Calculated properties

## hafnium copper germanide HfCuGe$_2$ (P4/nmm), (101) surface plane, thickness t = 3.5 Å
r2SCAN meta-GGA results
work function: 4.39 eV

## Li2AuSn2 (I41/amd), (001) surface, 19.6 Å film
HSE06 hybrid DFT results
work function: 3.91 eV